Calculated properties

Formula & Space group & Case & Theory & Remark & E$_{surf}$ [J/m^2] \\
\hline
(1 0 0)-oriented Pt$_8$Ge surface & I4/mmm & 4.1 Å thin film & MACE-MPA-0 (machine-learned potential) & - & 1.91 \\
(1 0 1)-oriented Sc$_5$PtAu$_4$ surface & P4/mmm & 13.2 Å thin film & SG4 & doubtful: it includes the strain energy of another functional's geometry & 1.61 \\
(1 1 0)-oriented Ge$_4$C surface & C2/m & 3.6 Å thin film & PET-OMat-S (machine-learned potential) & - & 0.60 \\
SrCaCu2P2 & P-3m1 & (11-20) surface, 6.0 Å film & r²SCAN+rVV10 & - & 1.32 \\
(1 1 0)-oriented Ir$_4$CoAl$_5$ surface & P4/mmm & 6.3 Å thin film & DFT (PBEsol) & - & 2.29 \\
(1 0 0)-oriented stannite Cu$_2$HgGeS$_4$ surface & - & 10.9 Å thin film & DFT (r2SCAN) & - & 0.70 \\
(1 1 0)-oriented InGeI$_3$ surface & Cmcm & 8.3 Å thin film & hybrid DFT (HSE06) & - & 0.06 \\
(0 0 1)-oriented Ti$_3$MoC$_3$ surface & Cmcm & 4.3 Å thin film & HSE12s & doubtful: it includes the strain energy of another functional's geometry & 1.94 \\
SrCa4O5 & C2/m & (010) surface, 5.1 Å film & DFT (PBEsol) & - & 1.63 \\
cubic Rb3Bi & Fm-3m & (110) surface, 9.5 Å film & DFT (r2SCAN) & - & 0.26 \\
(10$\bar{1}$0)-oriented SrAgCu$_2$Sb$_2$ surface & P$\bar{3}$m1 & 11.4 Å thin film & SOGGA & doubtful: it includes the strain energy of another functional's geometry & 0.92 \\
(1 0 0)-oriented LaPdAuSn$_2$ surface & P4/nmm & 6.9 Å thin film & PET-MAD-S 1.6 (machine-learned potential) & - & 0.96 \\
(11$\bar{2}$0)-oriented HfZrAsP surface & P$\bar{3}$m1 & 9.2 Å thin film & rev-vdW-DF2 & doubtful: it includes the strain energy of another functional's geometry & 1.94 \\
Rh5InAl4 & P4/mmm & (110) surface, 8.4 Å film & r²SCAN+D3(BJ)-ATM & - & 2.19 \\
(1 0 0)-oriented LuVO$_3$ perovskite surface & - & 11.1 Å thin film & hybrid DFT (HSE06) & - & 1.45 \\
(1 1 0)-oriented Zr$_2$O surface & Pnnm & 11.4 Å thin film & DFT-LDA & doubtful: it includes the strain energy of another functional's geometry & 2.19 \\
(1 0 0)-oriented Pd$_5$Se surface & C2/m & 15.4 Å thin film & hybrid DFT (HSE06) & doubtful: it includes the strain energy of another functional's geometry & 1.41 \\
(10$\bar{1}$0)-oriented delafossite copper(I) gallium oxide surface & - & 6.9 Å thin film & hybrid DFT (HSE06) & doubtful: it includes the strain energy of another functional's geometry & 2.16 \\
(1 1 0)-oriented Hf$_2$NbGa surface & P4/mmm & 4.9 Å thin film & BEEF-vdW & doubtful: it includes the strain energy of another functional's geometry & 1.85 \\
CaMg5La2 & I4/mmm & (100) surface, 5.0 Å film & PET-OMAD-S (machine-learned potential) & doubtful: the cells may differ in a second way, such as a distortion that only some of them made, so their differences needn't come from the stated change & 0.64 \\
half-Heusler TiRhSb & F-43m & (110) surface, 10.7 Å film & r²SCAN+D3(BJ)-ATM & - & 1.90 \\
(0 0 1)-oriented LaIrIn$_4$ surface & Pmma & 7.4 Å thin film & DFT (r2SCAN) & - & 0.95 \\
PdNiAu6 & I4/mmm & (100) surface, 6.0 Å film & SevenNet-l3i5 (machine-learned potential) & - & 0.97 \\
(1 0 0)-oriented Sc$_2$Pd$_2$Ag surface & P4/mbm & 14.7 Å thin film & r²SCAN+SOC & doubtful: it includes the strain energy of another functional's geometry & 1.48 \\